Q: What does r²SCAN+rVV10 give for G-phase Sc₆Ni₁₆Ge₇?
A: The formation energy is -0.61 eV/atom.

Q: What does r²SCAN give for Mg₇Ga (space group P6̄m2)?
A: The formation energy is -0.03 eV/atom.

Q: What does HSE06 give for HgSnS (space group P2₁/m)?
A: The formation energy is -0.24 eV/atom.

Q: What does HSE06 give for BaZnO₂ (space group P3₁21)?
A: The formation energy is -2.11 eV/atom.

Task: estimate the r²SCAN result for LiV2F7 (space group C2/c).
Answer: formation energy -3.29 eV/atom

Task: estimate the r²SCAN result for MgNi₃Si₂ (space group P6₃/mmc).
Answer: formation energy -0.47 eV/atom

Q: What does r²SCAN+U give for Ag₂CuP₄O₁₂ (space group C2/c)?
A: The formation energy is -1.93 eV/atom.

Task: estimate the r²SCAN result for Hf₃GaC₂ (space group P6₃/mmc).
Answer: formation energy -0.95 eV/atom